{"formula": "the gas-phase dissociative electron attachment e⁻ + Ge(OH)2 → Ge(OH) + OH⁻", "xc": "B2GP-PLYP-D3(BJ)//ωB97X-D3(BJ)", "remark": "not checked against measurements", "thermodynamic threshold (T = 0 K) [eV]": 2.79}
{"formula": "amorphous oxide with a metal composition of In:Ga:Zn = 4:2:3", "case": "O atom (bonded to 1 Ga and 2 Zn; to 1 Ga and 3 Zn without the defect; 3.10 Å from the defect) at an O vacancy holding one H (charge +1; as H on metal; the missing O was bonded to 1 In, 1 Ga and 1 Zn; nearest metals Ga at 2.0 Å, Zn at 2.0 Å, In at 2.2 Å, In at 3.2 Å and In at 3.3 Å)", "xc": "r2SCAN", "remark": "not checked against measurements; a learned potential made the glass; includes a lasting rearrangement of the glass; without the cell's charged background, about 0.2 eV higher per unit of positive charge; with the core hole its sign may differ", "initial-state O 1s core-level shift (CLS) from the mean O binding energy in the defect-free film [eV]": -0.17, "initial-state contribution to the O 1s binding energy shift, referenced to the same atom with no defect present [eV]": -0.42}
{"formula": "clean Si(100)-p(2×2) surface with asymmetric dimers", "case": "O atom (bonded to C, and to Si of the surface; O-C 1.31 Å, O-surface Si 1.83 Å) of intact adsorbed W(CO)6, adsorption density 0.85 nm⁻²", "xc": "HSE06 ΔSCF on r2SCAN+rVV10 geometries", "remark": "its lab check passed, but had no case like this; at best metastable, as a reacted form is lower; less sure, as electrons probably drifted into a level that the hole pulls down", "O 1s XPS binding energy referred to the vacuum level of the surface before adsorption and calibrated to a single measured peak [eV]": 537.23}
{"formula": "(3 NH2 + NH3)/GaN(0001) with one adsorbate atop every surface Ga", "case": "band of the N-H stretch of hydrogen-bonded NH2 bonded to Ga (3 modes per cell), 1.0 nm² supercell", "xc": "rev-vdW-DF2", "remark": "not checked against measurements; the slab has an unscreened polarization field", "IR intensity per cell with the field normal to the surface [km/mol]": 0.0}
{"formula": "HfO2", "sg": "Pca21", "case": "C on O's site, charge -1, spin 1/2, on the O site with 4 Hf at a mean 2.18 Å, about C1 symmetry, nucleus: O with 3 Hf at 2.09 to 2.12 Å, 4.26 Å from the atom with the most spin", "xc": "PBEsol on HSE06 geometries", "remark": "the electron may be partly the host's own", "a_iso(¹⁷O) [MHz]": -8.46, "axial component of the ¹⁷O hyperfine tensor, (A∥ − A_iso)/2 [MHz]": -3.11, "CQ(¹⁷O) [MHz]": 1.65, "spin-up minus spin-down electron count in the atom's Voronoi cell [electrons]": 0.019}
{"formula": "the gas-phase dissociation SiFI3 → SiFI2 + I", "xc": "ωB97M-V//ωB97X-D3(BJ)", "remark": "not checked against measurements", "BDE(0 K) [eV]": 2.97}
{"formula": "the gas-phase dissociative electron attachment e⁻ + SiF3(NHtBu) → SiF2(NHtBu)⁻ + F", "xc": "B2GP-PLYP-D3(BJ)//ωB97X-D3(BJ)", "remark": "not checked against measurements", "thermodynamic threshold (T = 0 K) [eV]": 5.33}
{"formula": "clean Ru(0001)", "case": "reaction [C6H5N]H* + Ru(dmpd)2 → [C6H5N]Ru(dmpd)* + Hdmpd (Ru(dmpd)2 = bis(2,4-dimethylpentadienyl)ruthenium) at a full inhibitor layer of aniline (bound by aniline → C6H6N* + ½ H2; 1.9 per nm²), surface cell area 1.57 nm², p = 10 Pa", "xc": "transition-state theory on r2SCAN+rVV10", "remark": "not checked against measurements; a spectator ligand has slipped on or left its metal; with estimated vibrations", "log10 of the prefactor of the reaction from the adsorbed state in s⁻¹ at 250 °C": 12.3, "log10[k(250 °C)/s⁻¹] for the adsorbed precursor state reacting": -8.2}
{"formula": "α-Ta2C", "sg": "P-3m1", "xc": "PBEsol + Boltzmann transport with electron-phonon scattering", "remark": "the same calculation in r2SCAN missed its lab check on Hall coefficients for a constant mean free path", "ordinary low-field Hall coefficient RH for B ∥ a at 295 K (negative for electrons) [×10⁻¹⁰ m³/C]": -28.0, "low-field ordinary Hall coeff. (295 K, B ∥ c, n-type negative) [×10⁻¹⁰ m³/C]": -20.1, "ordinary Hall coefficient R0 in the weak-field limit at 295 K, averaged over directions (negative for electron-like carriers) [×10⁻¹⁰ m³/C]": -25.4, "μ_Hall (295 K, e-ph scattering only, from direction-averaged quantities) [cm²/(V s)]": 180}
{"formula": "the reaction CCCCC* → CCCC* + C* on Al-terminated Al3Ta(110)", "xc": "r2SCAN+rVV10//rev-vdW-DF2", "remark": "the same calculation in rev-vdW-DF2 missed its lab check", "activation barrier relative to the adsorbed reactant [eV]": 1.54}
{"formula": "N_O defect in a-In-Ga-Zn-O with a cation ratio of In:Ga:Zn = 5:1:6", "case": "charge +1, as N bonded to an O, with O bonded to Zn at 2.02 Å, Zn at 2.12 Å, Zn at 2.39 Å, In at 2.55 Å, and N bonded to Zn at 1.96 Å, Zn at 1.99 Å, Zn at 2.02 Å, Zn at 2.06 Å", "xc": "r2SCAN", "remark": "a learned potential made the glass; the holes would rather be in the valence band", "O–N bond distance [Å]": 1.641, "highest defect-mode frequency in the harmonic, fixed-host approximation [cm-1]": 617, "Bader effective charge of that O [e]": -0.89, "Bader effective charge of that N [e]": -1.00}
{"formula": "gas-phase reaction SbH2(NHtBu) → SbH2(NH2) + Me2C=CH2", "xc": "transition-state theory on ωB97M-V//PBE0-D3(BJ)", "remark": "not checked against measurements", "base-10 logarithm of the high-pressure limiting rate constant (in s⁻¹) at 200 °C": -17.6, "base-10 logarithm of the high-pressure limiting rate constant (in s⁻¹) at 300 °C": -12.2, "base-10 logarithm of the high-pressure limiting rate constant (in s⁻¹) at 400 °C": -8.3}
{"formula": "two-atom system of uncharged Ca and Rh in free space", "case": "spin-polarized (unrestricted), lowest state found", "xc": "scalar-relativistic r2SCAN", "number of excess majority-spin electrons at a distance of 1.2 Å": 1, "number of excess majority-spin electrons at a distance of 1.3 Å": 1, "number of excess majority-spin electrons at a distance of 1.4 Å": 1, "number of excess majority-spin electrons at a distance of 1.5 Å": 1, "number of excess majority-spin electrons at a distance of 1.6 Å": 1, "number of excess majority-spin electrons at a distance of 1.8 Å": 1}
{"formula": "amorphous In-Zn mixed oxide with a molar In-to-Zn ratio of 5:1", "case": "In atom (bonded to 5 O and 1 H; to 5 O without the defect; 1.98 Å from the defect) at an O vacancy holding one H (charge +1; as H on metal; the missing O was bonded to 4 In; nearest metals In at 2.2 Å, In at 2.3 Å, In at 2.5 Å, In at 2.7 Å and Zn at 2.9 Å)", "xc": "HSE06 on r2SCAN geometries", "remark": "such values missed their lab check, which had only other elements; a learned potential made the glass; the sign means little, as η is near 1", "quadrupole coupling constant C_Q of ¹¹⁵In [MHz]": 240}
{"formula": "a free-standing (110) film of 8 cation layers cut from polar orthorhombic (Pca21) Hf0.5Zr0.5O2", "case": "polar axis c, Hf and Zr in alternate planes, with 5 H2O taken up on each face per 37 Å² cell", "xc": "r2SCAN+rVV10", "remark": "not checked against measurements; some molecules are loosely bound and turn easily; sensitive to the arrangement of H", "absolute difference in E_vac between the top and bottom surfaces [eV]": 0.00, "ionisation potential shift relative to the clean slab (measured from the bulk valence band maximum, averaged over the two faces) [eV]": -0.41}
{"formula": "Y on Mo's site in free-standing monolayer 2H-MoTe2", "xc": "HSE06", "remark": "may be a broken-symmetry spin state; such sites, shapes and spins missed their lab check", "M_tot (spin only, q = -2) [Bohr magnetons]": 1}
{"formula": "amorphous SiO2 film on a β-Ga2O3(010) substrate", "case": "O atom (bonded to 1 Si at 1.65 Å and 2 Ga at 1.93 to 1.99 Å; 0.8 Å into the β-Ga2O3 from the interface) in a stack", "xc": "HSE06 ΔSCF", "remark": "atoms' shifts narrowly missed their lab check; one small model of the interface", "O 1s core-electron binding energy (CEBE) minus its mean inside the β-Ga2O3 [eV]": 1.43}
{"formula": "amorphous oxide with a metal composition of In:Ga:Zn = 2:1:2", "case": "O atom (neighbours Zn at 1.91 Å (which has 4 O), Zn at 2.08 Å (4 O), In at 2.09 Å (5 O), In at 2.22 Å (5 O)), sample 3, generated by quenching, no defect introduced, smeared by 1 eV, energy axis anchored to the peak position measured for ZnO", "xc": "LAK with a full core hole on r2SCAN geometries", "remark": "such values missed their lab check; a learned potential made the glass", "E_onset (O K-edge, σ = 0.25 Mb) [eV]": 531.75, "E_centroid (O K-edge XAS, 528–548 eV) [eV]": 538.71, "O K-edge XANES peak energy (peak 1 of 3) [eV]": 534.2, "energy position of oxygen K-edge XANES peak 2 of 3 [eV]": 537.5, "energy of the 3rd of 3 peaks in the O K-edge XAS spectrum [eV]": 542.6}
{"formula": "bare CoSi2(111), ending in a Si-Co-Si trilayer", "case": "Cl atom (in Cl3Ti; bonded to Ti, and to Si of the surface; one of 2 alike) of reacted TiCl4 (split into Cl3Ti (on Co and Si) and Cl (on Co and Si)), coverage 0.91 per nm²", "xc": "PBEsol ΔSCF on r2SCAN+rVV10 geometries", "remark": "not checked against measurements; other products may be lower", "Cl 2p3/2 core-electron binding energy shift (ΔCEBE) relative to Cl bound to Ti in an isolated TiCl4 molecule once the adsorbate-free substrate's work function is added [eV]": -2.06}
{"formula": "bare TiN(100)", "case": "reaction AlMe2(OiPr) → C5H12AlO* + H* (by C-H scission, with the H going to the surface's N; AlMe2(OiPr) = isopropoxodimethylaluminium), 1.16 nm² cell", "xc": "r2SCAN+rVV10", "dTS(H–N) of the bond formed in the reaction [Å]": 1.20, "C–H separation at the saddle point for the bond that breaks [Å]": 1.55, "lower bound on ν_imag of the transition state [cm-1]": 945}
{"formula": "reactant complex of the gas-phase reaction Zr(N(CH3)2)4 + cyclo[NHSiH2NHSiH2] → Zr(cyclo[NSiH2NHSiH2])(N(CH3)2)3 + HN(CH3)2", "case": "singlet; second reactant: a molecular model of a silazane ring of two Si; surface modeled: silicon nitride", "xc": "ωB97X-D3(BJ)", "Zr···Si separation in the additional bonding contact between the reactants [Å]": 2.86, "MBO of the extra Zr–Si bond between the two reactants": 0.19, "Zr···H separation in the additional bonding contact between the reactants [Å]": 2.38, "MBO of the extra Zr–H bond between the two reactants": 0.17, "N···Si separation in the additional bonding contact between the reactants [Å]": 1.96, "MBO of the extra N–Si bond between the two reactants": 0.69}
{"formula": "hydroxylated (0001) surface of α-Al2O3 with a bridging OH density of 15.3 nm⁻²", "case": "reaction O-H* + O-SiH2Cl* → (O)2SiH2* + HCl (later ligand exchange; following O-H* + SiH2Cl2 → O-SiH2Cl* + HCl; the grafted Si is bonded to one O of the surface), surface cell area 1.37 nm²", "xc": "r2SCAN+rVV10", "zero-point correction to the activation barrier [eV]": -0.03, "change in zero-point energy on reaction to the separated products [eV]": -0.15}
{"formula": "wurtzite GaN with In on 4.17% of the cation sites", "case": "stress-free, one quasi-random Ga46In2N48 cell", "xc": "r2SCAN+rVV10", "ρ [g/cm^3]": 6.203, "ω_eff,⊥ of the polar phonons (⊥ c) [cm-1]": 552, "effective polar optical phonon frequency parallel to the c axis [cm-1]": 529}
{"formula": "NiAl", "sg": "Pm-3m", "case": "V_Ni–V_Al complex", "xc": "r2SCAN + transition-state theory with r2SCAN vibrations", "remark": "this method missed its lab check on diffusion in compounds; its lowest form is 2 × Ni vacancy plus Ni on Al's site; a lower path may exist", "log10(D_defect / cm² s⁻¹) at 300 °C": -15.8}
{"formula": "amorphous oxide with a metal composition of In:Ga:Zn = 1:1:4", "case": "O atom (neighbours Ga at 1.87 Å (which has 3 O), Zn at 2.02 Å (4 O), Zn at 2.03 Å (4 O), In at 2.16 Å (5 O); 2.84 Å from the defect) at an O vacancy holding one H (charge 0; as H on metal; the missing O was bonded to 1 Ga and 2 Zn; nearest metals Ga at 1.8 Å, Zn at 1.9 Å, Zn at 2.1 Å, Zn at 3.2 Å and Zn at 3.2 Å)", "xc": "LAK on r2SCAN geometries", "remark": "a learned potential made the glass; this form is never the stable one in HSE06", "s-projected atomic spin population (PAW sphere) [electrons]": 0.004, "np↑ − np↓ within the atomic PAW sphere [electrons]": 0.042}
{"formula": "α-AlF3(11-20)", "case": "reaction AlCl* + F* + HCl(g) → AlCl2* + HF(g) at a top Al atom (originally bonded to 5 F), 1.39 nm² cell", "xc": "RPBE//r2SCAN+rVV10", "remark": "not checked against measurements; a state may be metastable", "ligand-uptake reaction energy [eV]": 0.99}
{"formula": "bulk crystalline InF3", "sg": "R-3c", "case": "etch reaction InF3(s) + 2 pyridine(g) → InF3(py)2(g) (py = pyridine)", "xc": "rev-vdW-DF2//r2SCAN+rVV10", "remark": "only r2SCAN+rVV10 has a lab check's verdict", "overall reaction energy, normalized per atom removed [eV]": 0.38}
{"formula": "ZrN", "sg": "Fm-3m", "case": "self-supporting film (orientation (100), thickness 0.46 nm), [001] transport, 2 ML slab, 300 K", "xc": "RPBE on rescaled r2SCAN geometries", "remark": "not checked against measurements", "ballistic conductance normalised to width [G₀/nm]": 7.31, "area-normalized ballistic conductance [×10¹⁵ S/m²]": 1.23, "ballistic G/A as a fraction of the bulk value": 1.19, "σ/σ_bulk (same constant τ)": 0.940}
{"formula": "otherwise uncovered Si0.5Ge0.5(001)-2×1, commensurate with the silicon lattice at −2.0% strain", "case": "reaction Cl* + H* → HCl(g) (recombinative desorption) at the two atoms of one dimer (Si-Cl and Ge-H), surface cell area 2.36 nm²", "xc": "RPBE//r2SCAN+rVV10", "remark": "r2SCAN+rVV10 missed its lab check on barriers; no saddle was found; one random arrangement of the alloy", "activation barrier [eV]": 1.82, "max(Ej − Ei) over all states i and later states j of the reaction path, including the desorbed state [eV]": 2.00}
{"formula": "SiO2 on Si(001) under 1.5% biaxial tension", "case": "Si atom (bonded to 1 O at 1.66 Å and 2 Si at 2.38 Å; 1.5 Å from the defect's centre; 0.9 Å into the Si from the interface) at an O vacancy (charge 0; 0.3 Å into the Si from the interface) in a stack", "xc": "HSE06", "remark": "one small model of the interface", "ground-state intrinsic atomic orbital charge q_IAO of Si [e]": 0.56}
{"formula": "4H-SiC", "sg": "P63mc", "case": "silicon interstitial (Si_i), 4H polytype, charge -2, C1 symmetry, local vibrational mode: the 2nd highest of 4 found about its light atoms, mostly of atoms other than the defect's Si", "xc": "HSE06 at r2SCAN's lattice", "remark": "further local modes may be missing; may lie within the host's longitudinal optical band", "harmonic wavenumber ν̃ [cm-1]": 975}
{"formula": "amorphous InGaZnO4", "case": "O atom (bonded to 1 In and 3 Zn; 2.88 Å from the defect) at an O vacancy holding one H (charge -1; as H on metal; the missing O was bonded to 1 Ga and 2 Zn; nearest metals Zn at 1.9 Å, Ga at 2.0 Å, Zn at 2.1 Å, Ga at 2.6 Å and Zn at 2.9 Å)", "xc": "HSE06 on r2SCAN geometries", "remark": "such values missed their lab check; a learned potential made the glass; metals trap two of the electrons, and in HSE06 such forms are almost never as stable as charge +1; includes a lasting rearrangement of the glass", "¹⁷O C_Q [MHz]": -2.36}